DFT results

Formula & Space group & System & Theory & Result \\
\hline
Ba₃MgSi₂ (barium magnesium silicide) & Ibam & at 300 K & r2SCAN & cubic anharmonic force as a percentage of the harmonic force at classical thermal displacements 21; Γ_4ph as a percentage of Γ_total for heat-carrying phonons 9; coherence contribution to lattice thermal conductivity in percent 7 \\
PtZnTeO₆ & P3̄1c & - & r2SCAN & average frequency weighted by the Zn partial VDOS 142 1/cm; average frequency weighted by the Pt partial VDOS 207 1/cm; average frequency weighted by the Te partial VDOS 253 1/cm; average frequency weighted by the O partial VDOS 490 1/cm \\
BiIn₂Te₄ (bismuth indium telluride) & P4/nnc & at 600 K & r2SCAN+rVV10 & lattice thermal conductivity 0.72 W/(m K); isotopically pure lattice thermal conductivity 0.72 W/(m K); lattice thermal conductivity at a crystallite size of 100 nm 0.56 W/(m K); lattice heat diffusivity 0.63 mm²/s; isochoric heat capacity per unit volume 1.14 MJ/(m³ K); heat-capacity-weighted phonon–phonon linewidth in per cent of frequency 4.3 \\
CaBe13 & Fm-3c & - & r2SCAN & EPC constant λ 0.19; share of the total EPC constant due to the three lowest-frequency phonon branches 4 %; SC transition temperature (Tc) 0.00 K; superconducting critical temperature Tc (anisotropic calculation) 0.00 K; renormalized Sommerfeld coefficient γ0(1 + λep) 4.1 mJ/(K² mol of formula units); total density of states at EF (spin up + spin down) 0.10 per eV per atom \\